An O atom (bonded to 2 In and 1 Zn; 3.90 Å from the defect) at an O vacancy (charge 0; the missing O was bonded to 2 In and 1 Ga; nearest metals In at 1.7 Å, Ga at 1.7 Å, In at 1.8 Å, Zn at 3.4 Å and In at 3.8 Å) in low-density a-InGaZnO4 (ρ = 4.75 g/cm³) was studied in HSE06 on r²SCAN geometries (remark: such values missed their lab check; a learned potential made the glass; the sign means little, as η is near 1), where its quadrupole coupling C_Q of ¹⁷O equals -3.56 MHz.
An O atom (bonded to 1 Ga and 2 Zn; 3.44 Å from the defect) at an O vacancy holding one H (charge -1; as H on metal; the missing O was bonded to 2 Ga and 1 Zn; nearest metals In at 1.8 Å, Zn at 2.1 Å, Ga at 2.7 Å, In at 3.0 Å and Ga at 3.1 Å) in amorphous phase of In-Ga-Zn-O with 1:1:2 cation stoichiometry was studied in HSE06 on r²SCAN geometries (remark: such values missed their lab check; a learned potential made the glass; it may ionize in a larger cell; metals trap two of the electrons, and in HSE06 such forms are almost never as stable as charge +1), where its quadrupole coupling C_Q of ¹⁷O equals 5.67 MHz.
Within LAK on r²SCAN geometries, an O atom (bonded to 3 In and 1 Zn; 3.48 Å from the defect) at an O vacancy holding one H (charge -1; as H on metal; the missing O was bonded to 2 In and 1 Ga; nearest metals Ga at 1.5 Å, In at 1.7 Å, In at 2.3 Å, Ga at 3.8 Å and In at 3.9 Å) in amorphous In-Ga-Zn oxide (In:Ga:Zn = 2:1:1) (remark: such values missed their lab check; a learned potential made the glass; metals trap two of the electrons, and in HSE06 such forms are almost never as stable as charge +1) is found to have a quadrupole coupling C_Q of ¹⁷O of -1.91 MHz.
Within LAK on r²SCAN geometries, an O atom (bonded to 2 In and 2 Ga at 1.91 to 2.31 Å) in a-InGaO (In:Ga = 1:1) (quenched sample no. 2, free of defects) (remark: such values missed their lab check; a learned potential made the glass; the sign means little, as η is near 1) is found to have a quadrupole coupling C_Q of ¹⁷O of -2.44 MHz.
An O atom (bonded to 3 Ga at 1.83 to 1.98 Å) in a-InGaO (In:Ga = 1:5) (quenched sample no. 1, free of defects) was studied in r2SCAN meta-GGA (remark: such values missed their lab check; a learned potential made the glass), where its quadrupole coupling C_Q of ¹⁷O equals 6.42 MHz and its field-gradient asymmetry η equals 0.27.
Within r2SCAN meta-GGA, an O atom (bonded to 3 Ga and 1 Zn; 2.56 Å from the defect) at an O vacancy holding two H (charge +2; as one H on metal and a hydroxyl; the missing O was bonded to 2 Ga and 1 Zn; nearest metals Ga at 1.8 Å, Ga at 1.9 Å, Zn at 2.3 Å, Zn at 2.7 Å and Zn at 3.6 Å) in a-GaZnO (Ga:Zn = 1:2) (remark: such values missed their lab check; a learned potential made the glass) is found to have a quadrupole coupling C_Q of ¹⁷O of -2.73 MHz and a field-gradient asymmetry η of 0.42.
Within r2SCAN meta-GGA, an O atom (bonded to 1 In, 1 Ga and 2 Zn; 3.66 Å from the defect) at interstitial H (charge -1; as a hydroxyl; nearest metals Zn at 2.4 Å, Zn at 2.5 Å, Ga at 2.5 Å, Ga at 2.8 Å and In at 3.2 Å) in amorphous phase of In-Ga-Zn-O with 1:1:4 cation stoichiometry (remark: such values missed their lab check; a learned potential made the glass; it may ionize in a larger cell; metals trap two of the electrons, and in HSE06 such forms are almost never as stable as charge +1; includes a lasting rearrangement of the glass; the sign means little, as η is near 1) is found to have a quadrupole coupling C_Q of ¹⁷O of 2.56 MHz and a field-gradient asymmetry η of 0.99.
An O atom (neighbours Ga at 1.87 Å (which has 5 O), Zn at 1.97 Å (3 O), Zn at 2.04 Å (4 O), In at 2.40 Å (6 O); 2.4 Å from the defect) at an O vacancy (charge 0; the missing O was bonded to 1 Ga and 3 Zn; nearest metals Zn at 1.5 Å, Zn at 1.6 Å, Zn at 1.6 Å, Ga at 2.7 Å and In at 3.5 Å) in amorphous In-Ga-Zn oxide (In:Ga:Zn = 1:2:1) was studied in HSE06 on r²SCAN geometries (remark: such values missed their lab check; a learned potential made the glass), where its quadrupole coupling C_Q of ¹⁷O equals 2.86 MHz and its field-gradient asymmetry η equals 0.30.
An O atom (bonded to 2 Ga and 1 Zn; 2.76 Å from the defect) at interstitial H (charge -1; as H on metal; nearest metals Ga at 1.5 Å, Zn at 2.5 Å, In at 2.5 Å, Ga at 3.0 Å and Zn at 3.4 Å) in amorphous phase of In-Ga-Zn-O with 1:3:2 cation stoichiometry was studied in LAK on r²SCAN geometries (remark: such values missed their lab check; a learned potential made the glass; usually not the lowest form at this charge), where its quadrupole coupling C_Q of ¹⁷O equals 5.31 MHz.
Within r2SCAN meta-GGA, an O atom (bonded to 4 In; 3.21 Å from the defect) at an O vacancy holding one H (charge +1; as H on metal; the missing O was bonded to 4 In; nearest metals In at 2.0 Å, In at 2.4 Å, In at 2.5 Å, In at 2.6 Å and In at 3.2 Å) in a-InGaO (In:Ga = 3:1) (remark: such values missed their lab check; a learned potential made the glass) is found to have a quadrupole coupling C_Q of ¹⁷O of 3.63 MHz and a field-gradient asymmetry η of 0.39.
An O atom (bonded to 3 In and 1 Zn at 2.04 to 2.22 Å) in a-InZnO (In:Zn = 1:1) (quenched sample no. 3, free of defects) was studied in r²SCAN with semicore states (remark: such values missed their lab check; a learned potential made the glass), where its quadrupole coupling C_Q of ¹⁷O equals -2.03 MHz.
An O atom (bonded to 3 In and 1 Ga; 3.85 Å from the defect) at interstitial H (charge -1; as a hydroxyl; nearest metals Zn at 2.3 Å, Ga at 2.5 Å, In at 2.5 Å, Zn at 2.7 Å and Ga at 2.8 Å) in amorphous phase of In-Ga-Zn-O with 4:1:1 cation stoichiometry was studied in LAK on r²SCAN geometries (remark: such values missed their lab check; a learned potential made the glass; it may ionize in a larger cell; metals trap two of the electrons, and in HSE06 such forms are almost never as stable as charge +1), where its quadrupole coupling C_Q of ¹⁷O equals 1.81 MHz.
Within LAK on r²SCAN geometries, an O atom (bonded to 4 In; 2.79 Å from the defect) at interstitial H (charge +1; as a hydroxyl; nearest metals In at 2.6 Å, Zn at 2.6 Å, In at 2.6 Å, In at 2.6 Å and In at 2.7 Å) in amorphous phase of In-Ga-Zn-O with 5:1:3 cation stoichiometry (remark: such values missed their lab check; a learned potential made the glass) is found to have a quadrupole coupling C_Q of ¹⁷O of 1.67 MHz.
Within HSE06 on r²SCAN geometries, an O atom (bonded to 1 In and 2 Ga at 1.90 to 2.10 Å) in amorphous phase of In-Ga-Zn-O with 2:3:1 cation stoichiometry (quenched sample no. 2, free of defects) (remark: such values missed their lab check; a learned potential made the glass) is found to have a quadrupole coupling C_Q of ¹⁷O of 4.03 MHz.
Within HSE06 on r²SCAN geometries, an O atom (bonded to 2 In, 1 Ga and 1 Zn; 3.50 Å from the defect) at an O vacancy holding one H (charge -1; as H on metal; the missing O was bonded to 1 In, 1 Ga and 1 Zn; nearest metals Zn at 1.8 Å, In at 1.8 Å, In at 2.8 Å, In at 2.9 Å and Ga at 3.1 Å) in amorphous In-Ga-Zn oxide (In:Ga:Zn = 4:2:3) (remark: such values missed their lab check; a learned potential made the glass; metals trap two of the electrons, and in HSE06 such forms are almost never as stable as charge +1) is found to have a quadrupole coupling C_Q of ¹⁷O of 3.38 MHz.
An O atom (bonded to 1 In and 3 Zn; 3.12 Å from the defect) at an O vacancy holding one H (charge +1; as H on metal; the missing O was bonded to 4 Zn; nearest metals Zn at 1.8 Å, Zn at 1.8 Å, Zn at 2.4 Å, Zn at 2.9 Å and Zn at 3.1 Å) in a-InZnO (In:Zn = 1:5) was studied in HSE06 on r²SCAN geometries (remark: such values missed their lab check; a learned potential made the glass), where its quadrupole coupling C_Q of ¹⁷O equals 1.29 MHz.
Within r²SCAN with semicore states, an O atom (bonded to 4 In at 2.12 to 2.25 Å) in amorphous phase of In-Ga-Zn-O with 2:1:2 cation stoichiometry (quenched sample no. 1, free of defects) (remark: such values missed their lab check; a learned potential made the glass) is found to have a quadrupole coupling C_Q of ¹⁷O of 1.21 MHz.
An O atom (bonded to 1 In and 2 Ga; to 2 In and 2 Ga without the defect; 3.77 Å from the defect) at an O vacancy holding two H (charge +2; as one H on metal and a hydroxyl; the missing O was bonded to 1 In and 2 Ga; nearest metals Ga at 1.8 Å, In at 2.1 Å, Ga at 2.2 Å, In at 3.3 Å and Ga at 3.6 Å) in a-InGaO (In:Ga = 1:2) was studied in LAK on r²SCAN geometries (remark: such values missed their lab check; a learned potential made the glass; the structure isn't a minimum in HSE06), where its quadrupole coupling C_Q of ¹⁷O equals 4.14 MHz.
An O atom (bonded to 1 In and 2 Zn; 3.58 Å from the defect) at interstitial H (charge +1; as a hydroxyl; nearest metals Zn at 2.5 Å, In at 2.5 Å, Ga at 2.6 Å, Zn at 2.7 Å and Zn at 3.0 Å) in amorphous In-Ga-Zn oxide (In:Ga:Zn = 5:1:6) was studied in r2SCAN meta-GGA (remark: such values missed their lab check; a learned potential made the glass; includes a lasting rearrangement of the glass), where its quadrupole coupling C_Q of ¹⁷O equals -5.13 MHz and its field-gradient asymmetry η equals 0.81.
An O atom (bonded to 3 In and 1 Zn at 2.01 to 2.47 Å) in amorphous phase of In-Ga-Zn-O with 3:1:1 cation stoichiometry (quenched sample no. 3, free of defects) was studied in HSE06 on r²SCAN geometries (remark: such values missed their lab check; a learned potential made the glass), where its quadrupole coupling C_Q of ¹⁷O equals -1.99 MHz.
An O atom (bonded to 4 In at 2.14 to 2.40 Å) in amorphous phase of In-Ga-Zn-O with 10:1:1 cation stoichiometry (quenched sample no. 2, free of defects) was studied in LAK on r²SCAN geometries (remark: such values missed their lab check; a learned potential made the glass), where its quadrupole coupling C_Q of ¹⁷O equals 3.38 MHz.
Within r2SCAN meta-GGA, an O atom (bonded to 1 Ga and 2 Zn; 3.70 Å from the defect) at an O vacancy holding one H (charge -1; as H on metal; the missing O was bonded to 2 Ga and 2 Zn; nearest metals Ga at 1.5 Å, Ga at 1.6 Å, Zn at 1.9 Å, Zn at 2.4 Å and Zn at 2.9 Å) in a-GaZnO (Ga:Zn = 1:1) (remark: such values missed their lab check; a learned potential made the glass; metals trap two of the electrons, and in HSE06 such forms are almost never as stable as charge +1) is found to have a quadrupole coupling C_Q of ¹⁷O of 3.71 MHz and a field-gradient asymmetry η of 0.15.
An O atom (bonded to 4 In; to 3 In without the defect; 3.56 Å from the defect) at interstitial H (charge -1; as a hydroxyl; nearest metals In at 2.7 Å, In at 2.9 Å, In at 2.9 Å, In at 3.0 Å and In at 3.2 Å) in In2O3 with an amorphous structure was studied in HSE06 on r²SCAN geometries (remark: such values missed their lab check; a learned potential made the glass; the structure isn't a minimum in HSE06; it may ionize in a larger cell; metals trap two of the electrons, and in HSE06 such forms are almost never as stable as charge +1; includes a lasting rearrangement of the glass), where its quadrupole coupling C_Q of ¹⁷O equals -2.22 MHz.
Within r2SCAN meta-GGA, an O atom (bonded to 1 In and 3 Zn; 2.94 Å from the defect) at an O vacancy holding one H (charge +1; as H on metal; the missing O was bonded to 2 In and 2 Zn; nearest metals Zn at 1.8 Å, Zn at 2.3 Å, In at 2.5 Å, In at 2.6 Å and Zn at 2.8 Å) in a-InZnO (In:Zn = 1:3) (remark: such values missed their lab check; a learned potential made the glass) is found to have a quadrupole coupling C_Q of ¹⁷O of -2.38 MHz and a field-gradient asymmetry η of 0.77.